{"formula": "alpha-SnO", "case": "interstitial Cu, dopant-favourable growth limit, μ_Cu − μ_Cu(elemental) = -0.03 eV", "xc": "r2SCAN+rVV10 with HSE06 band edges + a hydrogenic model with r2SCAN's band mass", "remark": "an unsure finite-size correction; a lower state may be missing; not checked against measurements", "formation energy with Fermi level at valence band top (charge 0) [eV]": 1.89}
{"formula": "monoclinic ZrO2", "sg": "P21/c", "case": "interstitial Mn, dopant-favourable growth limit, μ_Mn − μ_Mn(elemental) = 0 eV", "xc": "r2SCAN with HSE06 band edges", "remark": "a lower state may be missing; an unsure finite-size correction; not checked against measurements", "formation energy with Fermi level at valence band top (charge +4) [eV]": -7.89}
{"formula": "aluminum nitride (AlN)", "case": "Ba substituting for Al, optimal growth conditions for doping, Ba at -0.48 eV and Al at -2.23 eV on a chemical-potential scale where the pure elements are 0", "xc": "r2SCAN with HSE06 band edges + a polaron self-interaction correction", "remark": "not converged with the cell's size; not checked against measurements", "formation energy with Fermi level at valence band top (charge 0) [eV]": 5.81}
{"formula": "rutile MgF2", "case": "Zn substituting for Mg, optimal growth conditions for doping, Zn at 0 eV and Mg at -3.72 eV on a chemical-potential scale where the pure elements are 0", "xc": "r2SCAN with HSE06 band edges", "remark": "not checked against measurements", "formation energy with Fermi level at valence band top (charge 0) [eV]": 0.02, "formation energy with Fermi level at valence band top (charge -1) [eV]": 9.34, "formation energy with Fermi level at valence band top (charge -2) [eV]": 18.48}
{"formula": "rutile GeO2", "sg": "P42/mnm", "case": "interstitial Al, dopant-favourable growth limit, μ_Al − μ_Al(elemental) = -4.23 eV", "xc": "r2SCAN with HSE06 band edges", "remark": "a lower state may be missing; an unsure finite-size correction; not checked against measurements", "formation energy with Fermi level at valence band top (charge +3) [eV]": -3.97, "formation energy with Fermi level in mid gap [eV]": 1.67}
{"formula": "t-HfO2", "case": "interstitial Ni, dopant-favourable growth limit, μ_Ni − μ_Ni(elemental) = 0 eV", "xc": "r2SCAN with HSE06 band edges", "remark": "a lower state may be missing; not checked against measurements", "formation energy with Fermi level at valence band top (charge +4) [eV]": -7.30, "formation energy with Fermi level at valence band top (charge +3) [eV]": -5.51, "formation energy with Fermi level at valence band top (charge +2) [eV]": -3.66, "formation energy with Fermi level at valence band top (charge +1) [eV]": -0.06, "formation energy with Fermi level at valence band top (charge 0) [eV]": 4.61, "formation energy with Fermi level at valence band top (charge -1) [eV]": 9.85}
{"formula": "gamma-InSe", "case": "P substituting for Se, Wyckoff site 3a, coordination number 3 with In ligands, mean distance 2.65 Å, optimal growth conditions for this dopant, elemental-referenced chemical potentials -0.13 eV (P) and -0.73 eV (Se)", "xc": "r2SCAN+rVV10 with HSE06 band edges", "remark": "not checked against measurements", "formation energy with Fermi level at valence band top (charge 0) [eV]": 1.47, "formation energy with Fermi level at valence band top (charge -1) [eV]": 1.52, "formation energy with Fermi level in mid gap [eV]": 0.95}
{"formula": "B-Ta2O5", "sg": "C2/c", "case": "interstitial B, dopant-favourable growth limit, μ_B − μ_B(elemental) = -0.82 eV", "xc": "r2SCAN with HSE06 band edges + a polaron self-interaction correction", "remark": "a lower state may be missing; not checked against measurements", "formation energy with Fermi level at valence band top (charge +2) [eV]": -5.67}
{"formula": "zircon-type HfSiO4", "case": "Sn substituting for Si, optimal growth conditions for doping, Sn at -3.41 eV and Si at -7.1 eV on a chemical-potential scale where the pure elements are 0", "xc": "r2SCAN with HSE06 band edges", "remark": "not converged with the cell's size; not checked against measurements", "formation energy with Fermi level at valence band top (charge 0) [eV]": 2.62, "formation energy with Fermi level at valence band top (charge -1) [eV]": 8.08, "formation energy with Fermi level at valence band top (charge -2) [eV]": 13.34, "formation energy with Fermi level in mid gap [eV]": 2.62}
{"formula": "B20 RuSi", "case": "Sb substituting for Si, optimal growth conditions for doping, Sb at -0.43 eV and Si at -1.32 eV on a chemical-potential scale where the pure elements are 0", "xc": "r2SCAN with HSE06 band edges", "remark": "an unsure finite-size correction; not checked against measurements", "formation energy with Fermi level at valence band top (charge +1) [eV]": 1.08, "formation energy with Fermi level at valence band top (charge 0) [eV]": 1.72, "formation energy with Fermi level in mid gap [eV]": 1.45}
{"formula": "YAG (Al5Y3O12)", "sg": "Ia-3d", "case": "interstitial Ru, dopant-favourable growth limit, μ_Ru − μ_Ru(elemental) = 0 eV", "xc": "r2SCAN with HSE06 band edges", "remark": "a lower state may be missing; an unsure finite-size correction; not checked against measurements", "formation energy with Fermi level at valence band top (charge +6) [eV]": -4.20, "formation energy with Fermi level at valence band top (charge +5) [eV]": -4.64, "formation energy with Fermi level at valence band top (charge +4) [eV]": -3.72, "formation energy with Fermi level at valence band top (charge +3) [eV]": -2.28}
{"formula": "rutile SnO2", "sg": "P42/mnm", "case": "Br substituting for O, optimal growth conditions for doping, Br at -1.25 eV and O at -2.81 eV on a chemical-potential scale where the pure elements are 0", "xc": "r2SCAN with HSE06 band edges", "remark": "not converged with the cell's size; not checked against measurements", "formation energy with Fermi level at valence band top (charge +1) [eV]": 1.24, "formation energy with Fermi level in mid gap [eV]": 2.67}